InGaZnO4 in a low-density amorphous state at 5.24 g/cm³, O atom (bonded to 3 Zn; 2.98 Å from the defect) at an O vacancy holding one H (charge -1; as H on metal; the missing O was bonded to 1 In, 1 Ga and 1 Zn; nearest metals Ga at 1.5 Å, Zn at 1.7 Å, In at 2.3 Å, Zn at 3.0 Å and Zn at 3.3 Å); HSE06 on r²SCAN geometries (remark: such values missed their lab check; a learned potential made the glass; it may ionize in a larger cell; metals trap two of the electrons, and in HSE06 such forms are almost never as stable as charge +1; the sign means little, as η is near 1); quadrupole coupling C_Q of ¹⁷O: -3.27 MHz
a-Ga-Zn-O (cation ratio Ga:Zn = 1:5), O atom (bonded to 1 Ga and 3 Zn at 1.82 to 2.10 Å), defect-free, melt-quenched sample 5; r²SCAN with semicore states (remark: such values missed their lab check; a learned potential made the glass); quadrupole coupling C_Q of ¹⁷O: 3.66 MHz
a-In-Ga-O (cation ratio In:Ga = 1:5), O atom (bonded to 3 Ga; 3.09 Å from the defect) at an O vacancy (charge +2; the missing O was bonded to 3 Ga; nearest metals Ga at 2.1 Å, Ga at 2.5 Å, Ga at 2.8 Å, Ga at 3.1 Å and Ga at 3.2 Å); HSE06 on r²SCAN geometries (remark: such values missed their lab check; a learned potential made the glass); quadrupole coupling C_Q of ¹⁷O: 4.16 MHz
amorphous oxide with a metal composition of In:Ga:Zn = 1:3:6, O atom (bonded to 4 Zn; 3.93 Å from the defect) at interstitial H (charge -1; as a hydroxyl; nearest metals Zn at 2.3 Å, Zn at 2.4 Å, Ga at 2.6 Å, Zn at 2.6 Å and In at 3.0 Å); HSE06 on r²SCAN geometries (remark: such values missed their lab check; a learned potential made the glass; metals trap two of the electrons, and in HSE06 such forms are almost never as stable as charge +1; includes a lasting rearrangement of the glass; the sign means little, as η is near 1); quadrupole coupling C_Q of ¹⁷O: -1.63 MHz